DFT results

* PtS4Se2Ti2 (Cm): DFT-LDA (remark: doubtful: it includes the strain energy of another functional's geometry) formation energy -1.09 eV per atom
* Cu3NiRu5 (Imm2): WC (remark: doubtful: it includes the strain energy of another functional's geometry) formation energy 0.20 eV per atom
* Si4Ta3Ti2 (P21/c): HSE06 hybrid DFT formation energy -0.74 eV per atom
* Rh2Sb (Pnma): N12 (remark: doubtful: it includes the strain energy of another functional's geometry) formation energy -0.53 eV per atom
* Ga3Sr2Zn6 (P-62m): BEEF-vdW (remark: doubtful: it includes the strain energy of another functional's geometry) formation energy -0.25 eV per atom
* Ba5Ag (P4/mmm): MACE-MPA-0 (machine-learned potential) formation energy -0.07 eV per atom
* Au4Lu (I4/m): DFT-LDA (remark: doubtful: it includes the strain energy of another functional's geometry) formation energy -0.59 eV per atom
* Si2Ta2V (P4/mbm): r2SCAN meta-GGA formation energy -0.58 eV per atom
* In2GaAlO6 (R-3): DFT-LDA (remark: doubtful: it includes the strain energy of another functional's geometry) formation energy -2.29 eV per atom
* Au8Hf2Zn (Immm): SevenNet-0 (machine-learned potential) formation energy -0.40 eV per atom
* TaNb4V2N7 (P-6m2): GGA-PBEsol formation energy -1.29 eV per atom
* AlF6K2 (P-3m1): SG4 (remark: doubtful: it includes the strain energy of another functional's geometry) formation energy -2.76 eV per atom